Computed values

Formula, Space group, Case, Theory, Remark, Result
tetragonal BiSeO, I4/mmm, "nitrogen-on-oxygen substitution (NO), 1 of 10 replaced", BLYP, "doubtful: the moment doesn't fit the electron count, so bands are partly filled on this k-mesh", cell spin magnetic moment 0.776 μ_B; largest atomic spin magnetic moment 0.103 μ_B
tetragonal tin titanium oxide (Sn2TiO4), P42/mbc, "tungsten-on-tin substitution (WSn), 1 of 8 replaced", AM05, "doubtful: the moment doesn't fit the electron count, so bands are partly filled on this k-mesh", cell spin magnetic moment 0.653 μ_B; largest atomic spin magnetic moment 0.149 μ_B
orthorhombic sodium lithium yttrium fluoride (NaLiY2F8), Cmcm, "neutral fluorine vacancy (VF) (next to 2 Y), calculated in a cell of 24 atoms", PBEsol, -, cell spin magnetic moment 1 μ_B; largest atomic spin magnetic moment 0.070 μ_B
monoclinic magnesium gallium aluminum oxide (Mg2Ga3AlO8), C2/m, "neutral magnesium vacancy (VMg), calculated in a cell of 28 atoms", r²SCAN+rVV10, -, cell spin magnetic moment 2 μ_B; largest atomic spin magnetic moment 0.401 μ_B
TiAuAl, F-43m, "Hg substituting for Al, 1 in 8", LDA, "doubtful: the moment doesn't fit the electron count, so bands are partly filled on this k-mesh", cell spin magnetic moment 0.776 μ_B; largest atomic spin magnetic moment 0.124 μ_B
trigonal ordered Ga0.125Al0.875P, P3m1, "neutral antisite aluminum on the phosphorus sublattice (AlP) (site 3 of 8), calculated in a cell of 48 atoms", WC, doubtful, cell spin magnetic moment 0.137 μ_B; largest atomic spin magnetic moment 0.014 μ_B
hexagonal perovskite Ba5Ta4O15, -, "hafnium-on-tantalum substitution (HfTa) (3-fold site), 1 of 4 replaced", PBEsol, -, cell spin magnetic moment 1 μ_B; largest atomic spin magnetic moment 0.279 μ_B
triclinic magnesium cadmium zinc selenide (Mg2CdZn2Se5), P1, "neutral antisite zinc on the selenium sublattice (ZnSe) (next to 1 Cd and 3 Mg), calculated in a cell of 30 atoms", HSE06, doubtful, cell spin magnetic moment 2 μ_B
cubic BaZrO3, -, "arsenic-on-oxygen substitution (AsO), 1 of 24 replaced", r2SCAN, -, cell spin magnetic moment 1 μ_B; largest atomic spin magnetic moment 0.423 μ_B
LaCuO3, Ama2, "Hf substituting for La, 1 in 6", r2SCAN, -, cell spin magnetic moment 1 μ_B; largest atomic spin magnetic moment 0.221 μ_B
ordered Zr0.25Ti0.75Se2, -, "neutral selenium vacancy (VSe) (next to 2 Ti and 1 Zr) in a sheet, calculated in a cell of 36 atoms", r2SCAN, "doubtful: the moment doesn't fit the electron count, so bands are partly filled on this k-mesh", cell spin magnetic moment 1.003 μ_B; largest atomic spin magnetic moment 0.264 μ_B
CaF2, Fm-3m, "Nb substituting for Ca, 12.5% Nb", TPSS, "doubtful: a missing or small moment may come from starting with too little spin, or none", cell spin magnetic moment 1 μ_B; largest atomic spin magnetic moment 0.592 μ_B
B4 MgSe, -, "zirconium-on-magnesium substitution (ZrMg), 1 of 36 replaced", r2SCAN, -, cell spin magnetic moment 2 μ_B; largest atomic spin magnetic moment 1.209 μ_B
tetragonal cesium lead chromium chloride (Cs2PbCrCl6), I4/m, "tin-on-lead substitution (SnPb), 1 of 4 replaced", HISS, -, cell spin magnetic moment 16 μ_B; largest atomic spin magnetic moment 3.600 μ_B
rhombohedral radium molybdenum fluoride (RaMoF6), R-3m, "oxygen-on-fluorine substitution (OF), 1 of 18 replaced", HSE06, -, cell spin magnetic moment 5 μ_B; largest atomic spin magnetic moment 1.259 μ_B
rhombohedral Hg2NiTeO6, R-3, "neutral oxygen vacancy (VO), calculated in a cell of 40 atoms", r2SCAN, not the ground state, cell spin magnetic moment 8 μ_B; largest atomic spin magnetic moment 1.704 μ_B